DFT results

Task: estimate the r2SCAN result for a Ga atom (bonded to 5 O; 2.55 Å from the defect) at interstitial H (charge -1; as H on metal; nearest metals Ga at 1.5 Å, Ga at 2.5 Å, Ga at 3.0 Å, Ga at 3.1 Å and Ga at 3.3 Å) in non-crystalline In-Ga oxide of metal composition In:Ga = 1:2 (remark: not checked against measurements; a learned potential made the glass; usually not the lowest form at this charge; without the cell's charged background, about 0.2 eV higher per unit of positive charge; with the core hole its sign may differ).
Answer: initial-state ΔBE(Ga 1s) vs. the Ga mean in the defect-free film -0.11 eV and Ga 1s binding energy shift without final-state effects, relative to the same atom in the absence of the defect -0.20 eV

Task: estimate the r2SCAN result for a Ga atom (neighbours O at 1.87, 1.93, 1.96 and 1.96 Å; H at 1.73 Å; nearest metal Ga at 3.03 Å; 1.72 Å from the defect) at interstitial H (charge -1; as H on metal; nearest metals Ga at 1.7 Å, In at 2.3 Å, Ga at 2.9 Å, Ga at 3.2 Å and In at 3.3 Å) in non-crystalline In-Ga oxide of metal composition In:Ga = 3:1 (remark: not checked against measurements; a learned potential made the glass; usually not the lowest form at this charge; without the cell's charged background, about 0.2 eV higher per unit of positive charge; with the core hole its sign may differ).
Answer: initial-state ΔBE(Ga 1s) vs. the Ga mean in the defect-free film -0.33 eV and Ga 1s binding energy shift without final-state effects, relative to the same atom in the absence of the defect -0.16 eV

Task: estimate the r2SCAN result for a Ga atom (neighbours O at 1.87, 1.93, 1.97 and 1.99 Å; H at 1.63 Å; nearest metal Ga at 3.02 Å; 1.63 Å from the defect) at interstitial H (charge -1; as H on metal; nearest metals Ga at 1.6 Å, Ga at 1.8 Å, Ga at 2.8 Å, Ga at 2.9 Å and Ga at 3.0 Å) in glassy Ga2O3 (remark: not checked against measurements; a learned potential made the glass; usually not the lowest form at this charge; without the cell's charged background, about 0.2 eV higher per unit of positive charge; with the core hole its sign may differ).
Answer: initial-state ΔBE(Ga 1s) vs. the Ga mean in the defect-free film -0.23 eV and Ga 1s binding energy shift without final-state effects, relative to the same atom in the absence of the defect -0.26 eV

Q: What does r2SCAN give for a Ga atom (with a share of the trapped electrons; neighbours O at 1.88, 1.92 and 1.98 Å; nearest metal Ga at 2.47 Å; 1.63 Å from the defect) at an O vacancy (charge 0; the missing O was bonded to 1 In and 2 Ga; nearest metals Ga at 1.6 Å, Ga at 1.6 Å, In at 2.9 Å, Ga at 3.1 Å and Zn at 3.1 Å) in a-In–Ga–Zn–O with cation ratio In:Ga:Zn = 1:2:1 (remark: not checked against measurements; a learned potential made the glass; with the core hole its sign may differ)?
A: The initial-state ΔBE(Ga 1s) vs. the Ga mean in the defect-free film is 0.01 eV and the Ga 1s binding energy shift without final-state effects, relative to the same atom in the absence of the defect is 0.06 eV.

Task: estimate the r2SCAN result for a Ga atom (bonded to 4 O; 3.88 Å from the defect) at an O vacancy (charge 0; the missing O was bonded to 1 Ga and 2 Zn; nearest metals Zn at 1.4 Å, Ga at 1.7 Å, Zn at 1.9 Å, Ga at 3.1 Å and Ga at 3.4 Å) in non-crystalline Ga-Zn oxide of metal composition Ga:Zn = 1:1 (remark: not checked against measurements; a learned potential made the glass; with the core hole its sign may differ).
Answer: initial-state ΔBE(Ga 1s) vs. the Ga mean in the defect-free film -0.13 eV and Ga 1s binding energy shift without final-state effects, relative to the same atom in the absence of the defect -0.20 eV

Task: estimate the r2SCAN result for a Ga atom (bonded to 4 O; 3.68 Å from the defect) at interstitial H (charge +1; as a hydroxyl; nearest metals Ga at 2.3 Å, Ga at 2.6 Å, Ga at 2.7 Å, Ga at 3.1 Å and Ga at 3.3 Å) in non-crystalline Ga-Zn oxide of metal composition Ga:Zn = 2:1 (remark: not checked against measurements; a learned potential made the glass; includes a lasting rearrangement of the glass; without the cell's charged background, about 0.2 eV higher per unit of positive charge; with the core hole its sign may differ).
Answer: initial-state ΔBE(Ga 1s) vs. the Ga mean in the defect-free film -0.15 eV and Ga 1s binding energy shift without final-state effects, relative to the same atom in the absence of the defect 0.08 eV

Q: What does r2SCAN give for a Ga atom (bonded to 5 O; 2.35 Å from the defect) at interstitial H (charge -1; as a hydroxyl; nearest metals Ga at 2.3 Å, Ga at 2.5 Å, In at 2.6 Å, Ga at 2.6 Å and In at 2.9 Å) in non-crystalline In-Ga oxide of metal composition In:Ga = 1:1 (remark: not checked against measurements; a learned potential made the glass; metals trap two of the electrons, and in HSE06 such forms are almost never as stable as charge +1; includes a lasting rearrangement of the glass; without the cell's charged background, about 0.2 eV higher per unit of positive charge; with the core hole its sign may differ)?
A: The initial-state ΔBE(Ga 1s) vs. the Ga mean in the defect-free film is -0.27 eV and the Ga 1s binding energy shift without final-state effects, relative to the same atom in the absence of the defect is -0.05 eV.

Task: estimate the r2SCAN result for a Ga atom (bonded to 4 O; 2.62 Å from the defect) at interstitial H (charge -1; as H on metal; nearest metals Ga at 1.6 Å, Ga at 1.9 Å, Ga at 2.6 Å, Ga at 2.9 Å and Ga at 3.0 Å) in non-crystalline In-Ga oxide of metal composition In:Ga = 1:5 (remark: not checked against measurements; a learned potential made the glass; usually not the lowest form at this charge; without the cell's charged background, about 0.2 eV higher per unit of positive charge; with the core hole its sign may differ).
Answer: initial-state ΔBE(Ga 1s) vs. the Ga mean in the defect-free film -0.26 eV and Ga 1s binding energy shift without final-state effects, relative to the same atom in the absence of the defect -0.18 eV

Q: What does r2SCAN give for a Ga atom (bonded to 5 O; 4.00 Å from the defect) at interstitial H (charge +1; as a hydroxyl; nearest metals Ga at 2.4 Å, Zn at 2.6 Å, Ga at 2.6 Å, Zn at 3.1 Å and Ga at 3.1 Å) in non-crystalline Ga-Zn oxide of metal composition Ga:Zn = 5:1 (remark: not checked against measurements; a learned potential made the glass; includes a lasting rearrangement of the glass; without the cell's charged background, about 0.2 eV higher per unit of positive charge; with the core hole its sign may differ)?
A: The initial-state ΔBE(Ga 1s) vs. the Ga mean in the defect-free film is 0.41 eV and the Ga 1s binding energy shift without final-state effects, relative to the same atom in the absence of the defect is 0.07 eV.

Q: What does r2SCAN give for a Ga atom (bonded to 4 O; 3.47 Å from the defect) at an O vacancy (charge +2; the missing O was bonded to 4 In; nearest metals In at 1.8 Å, In at 2.3 Å, In at 2.5 Å, In at 2.8 Å and Ga at 3.5 Å) in amorphous In-Ga oxide (In:Ga = 2:1) (remark: not checked against measurements; a learned potential made the glass; includes a lasting rearrangement of the glass; without the cell's charged background, about 0.2 eV higher per unit of positive charge; with the core hole its sign may differ)?
A: The initial-state ΔBE(Ga 1s) vs. the Ga mean in the defect-free film is 0.04 eV and the Ga 1s binding energy shift without final-state effects, relative to the same atom in the absence of the defect is 0.12 eV.

Task: estimate the r2SCAN result for a Ga atom (bonded to 4 O; 3.41 Å from the defect) at an O vacancy holding one H (charge +1; as H on metal; the missing O was bonded to 1 In and 2 Ga; nearest metals Ga at 1.8 Å, In at 2.2 Å, Ga at 2.5 Å, Ga at 3.4 Å and Ga at 3.8 Å) in a-In–Ga–Zn–O with cation ratio In:Ga:Zn = 2:3:1 (remark: not checked against measurements; a learned potential made the glass; without the cell's charged background, about 0.2 eV higher per unit of positive charge; with the core hole its sign may differ).
Answer: initial-state ΔBE(Ga 1s) vs. the Ga mean in the defect-free film -0.09 eV and Ga 1s binding energy shift without final-state effects, relative to the same atom in the absence of the defect -0.21 eV

Q: What does r2SCAN give for a Ga atom (bonded to 4 O; 3.84 Å from the defect) at an O vacancy (charge +2; the missing O was bonded to 4 In; nearest metals In at 2.3 Å, In at 2.4 Å, In at 2.5 Å, In at 2.6 Å and Ga at 3.5 Å) in a-In–Ga–Zn–O with cation ratio In:Ga:Zn = 3:1:2 (remark: not checked against measurements; a learned potential made the glass; without the cell's charged background, about 0.2 eV higher per unit of positive charge; with the core hole its sign may differ)?
A: The initial-state ΔBE(Ga 1s) vs. the Ga mean in the defect-free film is 0.09 eV and the Ga 1s binding energy shift without final-state effects, relative to the same atom in the absence of the defect is 0.29 eV.

Task: estimate the r2SCAN result for a Ga atom (bonded to 5 O; 3.70 Å from the defect) at an O vacancy with one H 3.9 Å away (charge +1; as H on metal; the missing O was bonded to 1 In and 3 Zn; the metals nearest to the vacant site are Zn at 2.0 Å, Zn at 2.1 Å, Zn at 2.4 Å, In at 2.5 Å and In at 3.0 Å) in amorphous In-Ga-Zn oxide (In:Ga:Zn = 3:1:1) (remark: not checked against measurements; a learned potential made the glass; without the cell's charged background, about 0.2 eV higher per unit of positive charge; with the core hole its sign may differ).
Answer: initial-state ΔBE(Ga 1s) vs. the Ga mean in the defect-free film -0.18 eV and Ga 1s binding energy shift without final-state effects, relative to the same atom in the absence of the defect 0.06 eV

Task: estimate the r2SCAN result for a Ga atom (bonded to 4 O; 3.77 Å from the defect) at an O vacancy (charge 0; the missing O was bonded to 2 Ga and 1 Zn; nearest metals Ga at 1.7 Å, Ga at 1.7 Å, Zn at 2.8 Å, Ga at 3.2 Å and Ga at 3.3 Å) in a-In–Ga–Zn–O with cation ratio In:Ga:Zn = 1:3:2 (remark: not checked against measurements; a learned potential made the glass; with the core hole its sign may differ).
Answer: initial-state ΔBE(Ga 1s) vs. the Ga mean in the defect-free film 0.17 eV and Ga 1s binding energy shift without final-state effects, relative to the same atom in the absence of the defect 0.01 eV

Task: estimate the r2SCAN result for a Ga atom (bonded to 4 O; 3.55 Å from the defect) (the higher in shift of 2 such) at an O vacancy with one H 2.2 Å away (charge -1; as H on metal; the missing O was bonded to 2 In and 1 Zn; the metals nearest to the vacant site are Zn at 1.7 Å, In at 2.0 Å, In at 2.4 Å, Zn at 2.9 Å and Ga at 3.5 Å) in a-In–Ga–Zn–O with cation ratio In:Ga:Zn = 2:1:2 (remark: not checked against measurements; a learned potential made the glass; metals trap two of the electrons, and in HSE06 such forms are almost never as stable as charge +1; without the cell's charged background, about 0.2 eV higher per unit of positive charge; with the core hole its sign may differ).
Answer: initial-state ΔBE(Ga 1s) vs. the Ga mean in the defect-free film 0.47 eV and Ga 1s binding energy shift without final-state effects, relative to the same atom in the absence of the defect 0.30 eV

Q: What does r2SCAN give for a Ga atom (bonded to 4 O; 3.65 Å from the defect) at an O vacancy holding one H (charge -1; as H on metal; the missing O was bonded to 1 In and 3 Zn; nearest metals Zn at 1.7 Å, Zn at 1.9 Å, Zn at 2.0 Å, In at 2.4 Å and Zn at 3.6 Å) in a-In–Ga–Zn–O with cation ratio In:Ga:Zn = 1:1:4 (remark: not checked against measurements; a learned potential made the glass; it may ionize in a larger cell; metals trap two of the electrons, and in HSE06 such forms are almost never as stable as charge +1; includes a lasting rearrangement of the glass; without the cell's charged background, about 0.2 eV higher per unit of positive charge; with the core hole its sign may differ)?
A: The initial-state ΔBE(Ga 1s) vs. the Ga mean in the defect-free film is -0.54 eV and the Ga 1s binding energy shift without final-state effects, relative to the same atom in the absence of the defect is -0.41 eV.

Q: What does r2SCAN give for a Ga atom (bonded to 4 O; 3.95 Å from the defect) at interstitial H (charge +1; as a hydroxyl; nearest metals Zn at 2.5 Å, Zn at 2.5 Å, Zn at 2.6 Å, Ga at 3.1 Å and In at 3.6 Å) in a-In–Ga–Zn–O with cation ratio In:Ga:Zn = 1:3:6 (remark: not checked against measurements; a learned potential made the glass; includes a lasting rearrangement of the glass; without the cell's charged background, about 0.2 eV higher per unit of positive charge; with the core hole its sign may differ)?
A: The initial-state ΔBE(Ga 1s) vs. the Ga mean in the defect-free film is 0.43 eV and the Ga 1s binding energy shift without final-state effects, relative to the same atom in the absence of the defect is 0.18 eV.

Q: What does r2SCAN give for a Ga atom (bonded to 5 O; 2.55 Å from the defect) at interstitial H (charge +1; as a hydroxyl; nearest metals Zn at 2.5 Å, Ga at 2.5 Å, Ga at 2.6 Å, Zn at 2.6 Å and Ga at 2.7 Å) in amorphous In-Ga-Zn oxide (In:Ga:Zn = 1:4:1) (remark: not checked against measurements; a learned potential made the glass; without the cell's charged background, about 0.2 eV higher per unit of positive charge; with the core hole its sign may differ)?
A: The initial-state ΔBE(Ga 1s) vs. the Ga mean in the defect-free film is -0.16 eV and the Ga 1s binding energy shift without final-state effects, relative to the same atom in the absence of the defect is 0.24 eV.

Task: estimate the r2SCAN result for a Ga atom (bonded to 4 O; 3.72 Å from the defect) at interstitial H (charge +1; as a hydroxyl; nearest metals Zn at 2.4 Å, In at 2.5 Å, Zn at 2.5 Å, Ga at 2.6 Å and Zn at 2.7 Å) in amorphous In-Ga-Zn oxide (In:Ga:Zn = 3:2:1) (remark: not checked against measurements; a learned potential made the glass; without the cell's charged background, about 0.2 eV higher per unit of positive charge; with the core hole its sign may differ).
Answer: initial-state ΔBE(Ga 1s) vs. the Ga mean in the defect-free film 0.31 eV and Ga 1s binding energy shift without final-state effects, relative to the same atom in the absence of the defect 0.06 eV

Task: estimate the r2SCAN result for a Ga atom (bonded to 4 O; 2.13 Å from the defect) at an O vacancy (charge 0; the missing O was bonded to 2 Ga and 1 Zn; nearest metals Zn at 1.5 Å, Ga at 1.8 Å, Ga at 2.1 Å, Zn at 3.1 Å and Zn at 3.3 Å) in a-In–Ga–Zn–O with cation ratio In:Ga:Zn = 1:1:2 (remark: not checked against measurements; a learned potential made the glass; includes a lasting rearrangement of the glass; with the core hole its sign may differ).
Answer: initial-state ΔBE(Ga 1s) vs. the Ga mean in the defect-free film -0.14 eV and Ga 1s binding energy shift without final-state effects, relative to the same atom in the absence of the defect -0.16 eV

Task: estimate the r2SCAN result for a Ga atom (bonded to 4 O; 3.17 Å from the defect) at interstitial H (charge -1; as H on metal; nearest metals Zn at 1.6 Å, Zn at 1.8 Å, Ga at 3.2 Å, Ga at 3.4 Å and Zn at 3.5 Å) in amorphous Ga-Zn oxide (Ga:Zn = 1:2) (remark: not checked against measurements; a learned potential made the glass; usually not the lowest form at this charge; includes a lasting rearrangement of the glass; without the cell's charged background, about 0.2 eV higher per unit of positive charge; with the core hole its sign may differ).
Answer: initial-state ΔBE(Ga 1s) vs. the Ga mean in the defect-free film 0.10 eV and Ga 1s binding energy shift without final-state effects, relative to the same atom in the absence of the defect -0.21 eV